DFT results

## HfTiNbN3 [Imm2], (010) surface, 4.4 Å film
PET-OMat-S (machine-learned potential) results
surface formation energy: 1.16 J m⁻²

## ordered Ta0.5Nb0.5Al3 [No. 12], (010) surface plane, d_slab = 7.7 Å
DFT (r2SCAN) results
remark: doubtful: it includes the strain energy of another functional's geometry
surface formation energy: 2.19 J m⁻²

## In4GaP3As2 [R3m], (11-20) surface, 4.2 Å film
LAK results
remark: doubtful: it includes the strain energy of another functional's geometry
surface formation energy: 0.50 J m⁻²

## calcium magnesium antimonide CaMg2Sb2 [No. 164], (0001) surface plane, d_slab = 14.9 Å
DFT (r2SCAN) results
remark: doubtful: it includes the strain energy of another functional's geometry
surface formation energy: 0.58 J m⁻²

## Mn-Fe compound Mn2Fe3 [No. 69], (010) surface plane, d_slab = 7.8 Å
PET-OMat-S (machine-learned potential) results
surface formation energy: 2.41 J m⁻²

## YTe [P63/mmc], (11-20) surface, 4.2 Å film
MACE-MPA-0 (machine-learned potential) results
surface formation energy: 0.54 J m⁻²

## rutile GeO2, (100) surface plane, d_slab = 9.0 Å
PBE+D3(BJ) results
remark: doubtful: it includes the strain energy of another functional's geometry
surface formation energy: 1.17 J m⁻²

## lithium tantalum niobium oxide Li2TaNbO6 [No. 148], (11-20) surface plane, d_slab = 10.3 Å
AM05 results
remark: doubtful: it includes the strain energy of another functional's geometry
surface formation energy: 1.06 J m⁻²

## zinc-blende ZnS [No. 216], (110) surface plane, d_slab = 7.6 Å
DFT-PBEsol results
surface formation energy: 0.53 J m⁻²

## CuAl2-type Ta2Ni [I4/mcm], (101) surface, 9.6 Å film
DFT-PBE results
surface formation energy: 2.71 J m⁻²

## β1-ZnNi, (110) surface plane, d_slab = 7.5 Å
DFT (r2SCAN) results
surface formation energy: 1.88 J m⁻²

## Fe-Co-Ni compound FeCo2Ni2 [No. 139], (110) surface plane, d_slab = 3.5 Å
MEAM (force field) results
surface formation energy: 2.08 J m⁻²

## calcium palladium germanide Ca2Pd2Ge [No. 43], (100) surface plane, d_slab = 9.9 Å
DFT-PBEsol results
surface formation energy: 1.23 J m⁻²

## hafnium silicide HfSi [No. 194], (10-10) surface plane, d_slab = 13.0 Å
DFT-PBEsol results
remark: doubtful: it includes the strain energy of another functional's geometry
surface formation energy: 1.49 J m⁻²

## Ru-Cu-Al compound Ru2CuAl6 [No. 12], (100) surface plane, d_slab = 8.4 Å
DFT (r2SCAN) results
surface formation energy: 1.68 J m⁻²

## Cd2AsBr [P3m1], (11-20) surface, 6.7 Å film
PBE+D3(BJ) results
remark: doubtful: it includes the strain energy of another functional's geometry
surface formation energy: 0.34 J m⁻²

## MnP-type PdGe, (001) surface plane, d_slab = 12.4 Å
DFT (LDA) results
remark: doubtful: it includes the strain energy of another functional's geometry
surface formation energy: 1.54 J m⁻²

## gallium nitride GaN, (10-10) surface plane, d_slab = 5.5 Å
optB86b-vdW results
remark: doubtful: it includes the strain energy of another functional's geometry
surface formation energy: 1.80 J m⁻²

## yttrium niobium oxide YNbO4 [No. 13], (001) surface plane, d_slab = 5.3 Å
SevenNet-l3i5 (machine-learned potential) results
surface formation energy: 0.73 J m⁻²

## Cu-Ga-Al compound CuGaAl [No. 216], (110) surface plane, d_slab = 10.1 Å
DFT-PBEsol results
surface formation energy: 1.24 J m⁻²

## RuO2 [P42/mnm], (001) surface, 7.7 Å film
r2SCAN+rVV10 results
remark: doubtful: it includes the strain energy of another functional's geometry
surface formation energy: 2.30 J m⁻²

## Li-Mg-Pt compound LiMg2Pt [No. 225], (110) surface plane, d_slab = 9.0 Å
DFT (r2SCAN) results
remark: doubtful: it includes the strain energy of another functional's geometry
surface formation energy: 1.07 J m⁻²

## yttrium scandium nitride YSc5N6 [No. 12], (100) surface plane, d_slab = 13.8 Å
DFT (r2SCAN) results
remark: doubtful: it includes the strain energy of another functional's geometry
surface formation energy: 1.52 J m⁻²

## ordered AlP0.5As0.5 [No. 160], (11-20) surface plane, d_slab = 6.0 Å
MACE-MPA-0 (machine-learned potential) results
surface formation energy: 0.71 J m⁻²